First-principles data

compound & symmetry & system & method & remark & result \\
\hline
Sb adsorbed on free-standing monolayer 1T-SnSe$_{2}$ & - & - & r2SCAN+rVV10 & depends on the cell's size; not checked against measurements & uncharged defect formation energy with solid antimony as the reservoir 1.00 eV \\
clean TiN(100) surface & - & intact adsorbed AlMe2Cl, coverage 0.86 per nm² & r2SCAN on r2SCAN+rVV10 geometries & - & adsorbate-modified work function 3.24 eV \\
CHCHCO + O → CCHCO + OH reaction with all species adsorbed on Rh(111) & - & - & harmonic transition-state theory on optB88-vdW//rev-vdW-DF2 & the same calculation in rev-vdW-DF2 missed its lab check on barriers & log10 of the forward rate constant in s⁻¹ at 200 °C, per site at unit coverages -0.5; log10 of the forward rate constant in s⁻¹ at 300 °C, per site at unit coverages 1.9; log10 of the forward rate constant in s⁻¹ at 400 °C, per site at unit coverages 3.6; 300 °C reverse rate constant per site at unit coverages, log10(k/s⁻¹) 4.1 \\
clean Cu(111) & - & reaction HfCp(NMe2)3 → C11H22HfN3* + H* (by C-H scission; HfCp(NMe2)3 = (cyclopentadienyl)tris(dimethylamido)hafnium) at a full inhibitor layer of CF3COOH (bound by CF3COOH → C2O2F3* + ½ H2; 6.1 per nm²), less one molecule per cell,, 1.48 nm² cell & r2SCAN+rVV10 & an unconfirmed saddle; the inhibitors move aside, over an unknown barrier & partial charge of the reacting Cu atom at the transition state from Bader analysis 0.03 e; partial charge of the reacting C atom at the transition state from Bader analysis 0.61 e; partial charge of the reacting H atom at the transition state from Bader analysis -0.15 e \\
YAl$_{3}$N$_{4}$ & Cm, monoclinic & Si$_{N}$ center, an ordered alloy, on the 2a site with 4 Al neighbours at a mean 2.02 Å & r²SCAN & a lower state may be missing & unpaired electron count at charge -1 0.0 \\
isolated neutral N–Xe atom pair & - & lowest electronic state found, head-on collision, by centre-of-mass energy & scalar-relativistic MP2 & not checked against measurements & distance of closest approach r$_{0}$ at E = 1000 eV 0.4604 Å; distance of closest approach r$_{0}$ at E = 3000 eV 0.294 Å \\
Pca2_1 ZrO$_{2}$:(Gd,Ce) with 6.25% Gd and 3.12% Ce on the cation sublattice and 1.56% charge-compensating V_O on the O sublattice & - & stress-free, one quasi-random Zr29Gd2CeO63 cell, uniform polarization reversal with the polar and spacer layers swapping roles & LDA & not checked against measurements & polarization reversal barrier 29.0 meV per formula unit; energy of the switched state relative to the initial state, with the dopant sites unchanged 23.2 meV per formula unit; ferroelectric polarization P$_{s}$ along c, half of the total reversal 2P_s 46.3 μC/cm² \\
4H-carborundum & - & O$_{C}$ center, on the 2b site with 4 Si neighbours at a mean 1.88 Å & DD-RSH-CAM & - & zero-phonon line for hole capture in charge state +1 2.18 eV; reorganisation energy λ for hole capture by a centre of charge +1 0.47 eV; mean phonon energy ħω for hole capture at q = +1 72 meV; lower-bound estimate of the Huang–Rhys parameter S for hole trapping in charge state +1 6.6; classical hole capture barrier (q = +1) 1.53 eV; PL peak position for radiative hole capture by the +1 charge state 1.71 eV \\
non-crystalline In–Ga–Zn oxide with [In]:[Ga]:[Zn] = 1:1:4 & - & Zn atom (neighbours O at 1.96, 2.01 and 2.06 Å; H at 1.65 Å; nearest metal Zn at 2.91 Å; 1.65 Å from the defect) at interstitial H (charge -1; as H on metal; nearest metals Zn at 1.6 Å, Zn at 1.9 Å, Zn at 2.6 Å, Zn at 2.8 Å and Zn at 2.9 Å) & HSE06 ΔSCF on r2SCAN geometries & not checked against measurements; a learned potential made the glass; usually not the lowest form at this charge; includes a lasting rearrangement of the glass; without the cell's charged background, about 0.2 eV higher per unit of positive charge & Zn 2p XPS binding energy shift vs. the mean over Zn atoms in the defect-free film 0.26 eV \\
a Si dangling bond (backed by three Si) near the interface of Si2N2O on Si(001) & - & 1.0 Å into the Si from interface 2, total charge +1, reaction: Si-H → bare Si + H in a nearby bond & HSE06 & one path at one site in one model; the products have a lower arrangement; this method missed its lab check & energy of the transition state relative to the final state 0.44 eV \\
amorphous HfO2 with 6.7 OH per nm² & - & reaction O-H* + HfCp2Me2 → O-Hf(C5H5)2Me* + CH4 (HfCp2Me2 = bis(cyclopentadienyl)dimethylhafnium) at a full inhibitor layer of trimethoxy(propyl)silane (bound by Si(nPr)(OMe)3 + H* → SiC5H13O2* + CH4O; 2.5 per nm²), less one molecule per cell,, 1.19 nm² cell, gas at 10 Pa & transition-state theory on ωB97M-V//r2SCAN+rVV10 & not checked against measurements; one patch of a glass that a learned potential made; with estimated vibrations & log10 of net reaction events per site per second at 150 °C, disregarding competing reactions -6.6; log10 of net reaction events per site per second at 250 °C, disregarding competing reactions -5.7; log10 of net reaction events per site per second at 350 °C, disregarding competing reactions -5.2 \\
the reaction SiHN(C(CH3)(NCH(CH3)2))(CH(CH3)2)* → iPr-amd* + SiH* on Si-terminated CoSi2(111) & - & iPr-amd: N,N'-diisopropylacetamidinate & rev-vdW-DF2 & - & length of the breaking N-Si bond in the transition state 2.59 Å; rigid-slab imaginary frequency at the first-order saddle point, given as a positive number 70 cm-1; net QTAIM charge on the adsorbate in the transition state -0.36 e; ZPVE correction to the forward barrier height -0.06 eV \\
O-deficient orthorhombic Pca2_1 HfO$_{2}$ with uncompensated vacancies on 3.12% of the O sites & - & (001) film at 0% biaxial strain, Hf32O62 cell, single domain, axis 1 the long one and 3 along the polarization as counted from fluorite & r2SCAN+rVV10 & not checked against measurements & stress-form piezoelectric constant (e33) -1.65 C/m2; stress-form piezoelectric constant (e31) -1.42 C/m2; stress-form piezoelectric constant (e32) -1.42 C/m2; stress-form piezoelectric constant (e15) -0.19 C/m2; stress-form piezoelectric constant (e24) 0.65 C/m2 \\
a free-standing (111) film of 5 cation layers cut from polar orthorhombic (Pca21) ZrO2 & - & polar axis c, with 1 × (OH⁻ added on the positive face and H⁺ added on the negative face) per 46 Å² cell & one-shot HSE06 on r2SCAN+rVV10 orbitals and geometries & this method missed its lab check; sensitive to the arrangement of H; the k-mesh can miss a band edge & ionisation energy from the bulk band edge (polarisation's positive face) 7.60 eV; ionization energy from the bulk VBM at the negative polar surface 7.21 eV \\
one Fe atom on a substrate-free GaSe single layer with an isolated Se vacancy in the uppermost Se plane & - & at the transition state for passing through & r2SCAN+rVV10 & - & z coordinate relative to the sheet's mid-plane -1.31 Å; Bader partial charge of iron 0.46 e; Hirshfeld magnetic moment of Fe 2.40 μB; total spin moment M$_{tot}$ 2 μB; minimum Fe–Ga separation 2.35 Å; minimum Fe–Se separation 2.50 Å \\
the gas-phase dissociation SnH3(iPr)⁺ (in loosely held pieces) → SnH3 + iPr⁺ & - & - & ωB97M-V//ωB97X-D3(BJ) & not checked against measurements & D(0 K) 1.45 eV \\
germanium-I & - & C$_{Ge}$–V$_{Ge}$ complex, net spin 0 μB at charge 0 and 1 μB at charge -1 & HSE06 & the spin is unsure; may be a broken-symmetry spin state & configuration coordinate displacement ΔQ for the 0/-1 transition 3.04 amu^½ Å; largest single-atom relaxation between charge states 0 and -1 0.23 Å \\
an isolated pair of neutral Rb and Hg atoms & - & lowest electronic state found, positive if the Hg end is positive & scalar-relativistic r2SCAN & - & dipole moment at R = 1.4 Å -6.11 D; dipole moment at R = 1.5 Å -6.43 D; dipole moment at R = 1.6 Å -6.67 D; dipole moment at R = 1.8 Å -6.98 D; dipole moment at R = 2 Å -7.16 D; dipole moment at R = 2.2 Å -7.32 D \\
adsorbed SiH$_{4}$ on clean RuO$_{2}$(110) & - & coverage 0.85 per nm², reacted: split into SiH2 (on O and Ru), H (on O) and H (on Ru), 2 Si-H bonds opened & rev-vdW-DF2 & the same calculation in r2SCAN+rVV10 missed its lab check; other products may be lower & reaction energy for chemisorption from the gas, with reaction at the surface (negative = exothermic) -3.16 eV \\
InGaZnO4 & P2/m & F on O's site, with its cations ordered, in its lowest form at each charge & r²SCAN & not checked against measurements & lowest eigenvalue of the elastic dipole tensor in charge state +1, with the Fermi level at the VBM (positive for lattice expansion) 1.9 eV; intermediate principal component of the defect elastic dipole in charge state +1, Fermi energy at the valence-band maximum, positive for a defect that expands the host 2.9 eV; largest principal value of the elastic dipole tensor in charge state +1 with the Fermi level at the VBM (positive for lattice expansion) 7.1 eV \\
a-SiO$_{2}$ in the dried state (surface concentration of free OH: 1.4/nm²) with Si sites that are strained and exposed & - & reaction [C2H6N]* + MoCl5 → Cl* + [C2H6N]MoCl4 at a full inhibitor layer of (dimethylamino)trimethylsilane (bound by SiMe3(NMe2) → SiC3H9* + C2H6N*; 0.7 per nm²), 1.45 nm² cell & r2SCAN+rVV10 & one patch of a glass that a learned potential made; the slab has a lower form & partial charge of the reacting Si atom at the transition state from Bader analysis 3.23 e; partial charge of the reacting N atom at the transition state from Bader analysis -1.18 e; partial charge of the reacting Mo atom at the transition state from Bader analysis 2.11 e; partial charge of the reacting Cl atom at the transition state from Bader analysis -0.68 e \\
elemental ruthenium (Ru) & P6$_{3}$/mmc, hexagonal & vacancy-mediated jump of one Sn solute atom into an adjacent vacant Ru site, 2.64 Å jump with fractional vector 0.33, 0.67, 0.5 & RPBE + a wind-force scattering model & the same calculation in r2SCAN missed its lab check; its sign is often wrong in transition metals & electromigration wind-force coefficient K, Z*$_{wind}$ × ρ, with j parallel to the jump vector (negative = force in the direction of electron flow) 94 μΩ cm \\
the reaction H2* → 2 H* on Ir(111) precovered with 7.8 F per nm² & - & 1.03 nm² cell & harmonic transition-state theory on r2SCAN+rVV10//rev-vdW-DF2 & the same calculation in rev-vdW-DF2 missed its lab check on clean surfaces' barriers & 300 °C reverse rate constant per site at unit coverages, log10(k/s⁻¹) 11.5; log₁₀ of the reaction probability per gas-surface collision at 300 °C, without blocking by the layer 0.0 \\
gaseous Sb(vinyl)Cl2 & - & name: dichloro(vinyl)antimony & ωB97X-D3(BJ) & - & Hirshfeld charge of the antimony atom 0.45 e; vinyl group Hirshfeld charge -0.07 e; Hirshfeld charge q(Cl) per atom -0.19 e \\